RPBE predicts that the (110) face of L21 Co2FeGe has a RPBE ΔE_ads(*O) of 0.03 eV, a RPBE ΔE_ads(*C) of 1.77 eV and a RPBE adsorption energy difference E_ads(C) − E_ads(O) of 1.73 eV.
r2SCAN+rVV10 gives Na2BaSi4 (Ima2) a formation energy per atom of -0.24 eV atom⁻¹.
DD-r2SCANH with spin-orbit coupling gives Ti3W2O12 (Pbcn) a computed energy band gap of 4.56 eV.
DFT (r2SCAN) gives Pd2Ag2Al (I4/mmm) a G of 47 GPa and a modulus of elasticity in tension of 127 GPa.
DFT (r2SCAN) predicts that ZrMnFe (Cmcm) has a maximum atomic magnetic moment μ_max of 2.85 μB, a net magnetization of 0.00 T, a magnitude of the spin polarization at the Fermi level of 0.00 % and an E(lowest non-FM order) − E(FM) of -8 meV per magnetic atom.
DFT (r2SCAN) predicts that ordered Zr0.0625Ti0.9375N (Im-3m) has a G of 196 GPa and a modulus of elasticity in tension of 481 GPa.
DFT (r2SCAN) predicts that the (001) face of NiRuS4 (P2_1/c) has a surface energy σ of 0.87 J m-2.
the study of adsorption in the RPA (on RPBE's orbitals and structures) predicts that the (100) surface of Sc3SnB (Pm-3m) has a RPA site-preference energy of CO (top minus best other site) of 0.20 eV.